MoOI2 on Mo(110) by r2SCAN+rVV10//rev-vdW-DF2 (remark: the same calculation in rev-vdW-DF2 missed its lab check; some starts fell apart, so it may be short-lived) => chemisorption or physisorption energy (negative if bound) -6.53 eV, ΔEf [Mo(s), HI(g), H2O(g), H2(g) reference] -5.73 eV
O vacancy with added H near the interface of La-doped HfO2/SiO2 on Si(001), 0.2 Å into the amorphous HfO2 from interface 2, the first interface of SiO2 with HfO2 by HSE06 hybrid DFT (remark: one site in one model; shallow levels aren't counted; the passivant doesn't stay bonded at the defect; includes a wider rearrangement of the stack; its depth differs with its charge) => equilibrium charge state at EF = E_VBM of Si 3 e, most stable charge state for a Fermi level at the Si conduction-band edge 1 e
amorphous indium-zinc oxide (1:3 In:Zn), O atom (neighbours Zn at 1.88 Å (which has 4 O), Zn at 1.98 Å (4 O), Zn at 2.05 Å (4 O), In at 2.28 Å (6 O)), defect-free quenched configuration #3, spectral broadening 1 eV, measured ZnO peak used as the energy calibration standard by LAK with a full core hole on r2SCAN geometries (remark: such values missed their lab check; a learned potential made the glass) => O K-edge XANES onset energy at σ = 0.25 Mb 531.60 eV, center of mass of the O K-edge XAS spectrum between 528 and 548 eV 538.53 eV, O K-edge XANES peak energy (peak 1 of 3) 534.8 eV, hν at the 2nd of 3 O K-edge absorption maxima 537.9 eV, oxygen K-edge NEXAFS peak position (3rd peak out of 3) 544.3 eV
layered perovskite Sr4Ti3O10 (Ruddlesden-Popper type) with Sn occupying 1 of the Ti sites in every 2 formula units, stress-free, space group C2/m, the ideal Ruddlesden-Popper cell's axes a ≤ b, single domain at 0 K and fixed strain by DFT-LDA (remark: the same calculation in r2SCAN+rVV10 missed its lab check) => average static dielectric constant 73.2, static εr (E ∥ a) 92.2, zero-frequency dielectric constant for E ∥ b 92.2, static permittivity parallel to the c axis 35.1